Calculated properties

BaMg4SnBi2 (R-3m) | hybrid DFT (HSE06) | formation energy from the elements: -0.6 eV/atom
Ru3Pt3Ga10 (P-4n2) | DFT (r2SCAN) | formation energy from the elements: -0.5 eV/atom
Mg2FeAl3O8 (Imm2) | r2SCAN+U | largest atomic magnetic moment: 3.79 μB | μ0M: 0.00 T | ferromagnetic stabilization energy relative to the lowest competing magnetic order: -16 meV per magnetic atom
LiCu3Hf2O6 (P63/mcm) | r2SCAN+U | bulk modulus K: 99 GPa
HgFe2O4 (Fd-3m), temperature: 300, grain: 50 | r2SCAN+U | Γ_4ph/Γ_total of heat-carrying phonons at 300 K (r2SCAN+U, BTE): 13.4 % | phonon mean free path at 50% cumulative lattice thermal conductivity at 300 K (BTE, r2SCAN+U): 6.2 nm | fraction of bulk lattice thermal conductivity retained at a grain size of 50 nm (300 K, r2SCAN+U): 75 %
Lu5In5Te8Se2 (R3m) | DFT (r2SCAN) | V/N: 32 Å^3/atom
PtSeS (P3m1), temperature: 600, bands: hse06 | Boltzmann transport at a constant relaxation time (r2SCAN's bands fitted to HSE06's, with spin-orbit coupling) | undoped Seebeck coefficient at 600 K: -217 μV/K
BeGe4O9 (Pm), temperature: 300 | Boltzmann equation in the hybrid HSE06 | HSE06-BTE ⟨κl⟩ at 300 K: 27.18 W/mK | κL along the lowest-κL direction (HSE06, 300 K): 15.2 W/mK | κL,max/κL,min at 300 K (HSE06, BTE): 2.82 | average phonon linewidth-to-frequency ratio at 300 K from the Boltzmann transport equation with HSE06: 0.90 % | relative coherence contribution to the lattice thermal conductivity at 300 K (BTE, HSE06): 2.77 %
LiCa2C12As (P-3m1) | DFT (r2SCAN) | bulk resistivity at room temperature: 7 micro-ohm cm
HgBe4Te4 (R3m) | DFT (r2SCAN) | total magnetic moment per atom: 0.0 μB/atom
Sc3ReOs2Ge2B (Amm2), (0 1 0) surface plane | DFT (r2SCAN) | surface energy γ: 2.0 J/m^2
CdIn2GeN4 (Pnma) | DFT (r2SCAN) | maximum directional lattice thermal conductivity at 300 K from the Boltzmann transport equation with r2SCAN: 25.62 W/mK
ZnI3 (C2) | r2SCANh | calculated min. direct gap: 2.87 eV | calculated SOC-corrected band gap: 2.60 eV | ρ: 4.34 g/cm3 | energy relative to competing phases: 6 meV per atom
delafossite CuScO2 (R-3m) | DFT (r2SCAN) | clamped-ion permittivity ε∞ computed with the r2SCAN functional: 5.50
NiPdO3 (R3c) | r2SCAN+U | largest atomic magnetic moment: 1.64 μB | μ0M: 0.00 T | ferromagnetic stabilization energy relative to the lowest competing magnetic order: -32.5 meV per magnetic atom
HfZrCu (P4/nmm), (0 0 1) surface plane | DFT (r2SCAN) | work function Φ: 3.9 eV